Within DFT-PBEsol, Pb3ZnSe2Te2 (Amm2) (remark: doubtful) is found to have a hole conductivity effective mass (directional harmonic mean) of 0.328 m₀.
Within r2SCAN+D3(BJ)-ATM, Sc2Hf2O7 (C2/m) is found to have an E_form of -3.68 eV/atom.
Within DFT-PBEsol, TaMoSSe3 (P3m1) (remark: doubtful: it includes the strain energy of another functional's geometry) is found to have an E_form of -0.80 eV/atom.
Within DFT-r2SCAN, Pd5Sn (C2/m) (-3% biaxial strain parallel to (010)) is found to have a distance from Pd to its farthest first-shell neighbor of 2.864 angstrom and an out-of-plane strain normal to (010) of 4.122 %.
YHSe2 (Pmn21) was studied in r2SCAN+D3(BJ), where its volume equals 24.1 Å3/atom.
Within DFT-HSE06, Cd3S2Se (Immm) (P = 1.5 GPa) is found to have a calculated direct band gap of 0.706 eV.
Within PET-MAD-S 1.6+D3(BJ) (machine-learned potential), SrPdF6 (R-3m) is found to have a lowest zone-centre optic mode frequency (negative when imaginary) of -100.1 cm^-1.
Within SCAN, Ag2Cu (I4/mmm) is found to have an electronic DOS in a window of about ±0.2 eV centered on the Fermi energy of 0.273 states/eV per atom and a mean Fermi velocity ⟨vF⟩ of 10.97 10⁵ m/s.
Cu2Sn (P-3m1) (in the unit cell of Cu2Al) was studied in r2SCAN+SOC, where its calculated band gap Eg equals 0.00 eV.
Within PET-OMAD-S (machine-learned potential), MgSc2HfN4 (P2/m) is found to have a Voigt–Reuss–Hill shear modulus of 161.0 GPa, a VRH Young's modulus of 379.8 GPa, a VRH Poisson's ratio of 0.179, an aggregate compressional wave velocity VP of 7.932 km s⁻¹, a transverse wave speed cT in a polycrystalline solid of 4.958 km s⁻¹ and a Debye temperature from elastic constants of 730.0 K.
wurtzite-derived Mg2PN3 (-1% uniaxial deformation along [001]) was studied in DFT-r2SCAN (remark: without LO-TO splitting), where its highest optical phonon frequency at Γ equals 1003 cm^-1.
Within DFT-PBEsol, Y2ScNa3O6 (C2/m) (in the unit cell of Y2ScCu3O6) is found to have a calculated direct band gap of 2.209 eV.
Within DFT-r2SCAN, HfMoGe (Pnma) (+1.5% biaxial strain parallel to (100)) is found to have a distance from Mo to its farthest first-shell neighbor of 2.767 angstrom and an out-of-plane strain normal to (100) of -1.209 %.
Au3VTe4 (P-43m) was studied in PBEsol+DMFT, where its max. long-lived d moment (PM state) equals 0.152 μ_B and its largest instantaneous d-shell magnetic moment equals 1.881 μ_B.
Within HSE06+D3(BJ), orthorhombic copper germanate (ε_biax = +1% in the (001) plane, all other strains zero) (remark: not the ground state) is found to have a lowest zone-centre optic mode frequency (negative when imaginary) of 47.81 cm^-1.
As4Se4IBr3 (Cm) was studied in DFT (LDA) (remark: doubtful: it includes the strain energy of another functional's geometry), where its mixing enthalpy with respect to P21/m AsSeBr and P21/m AsSeI equals 1.301 meV per atom.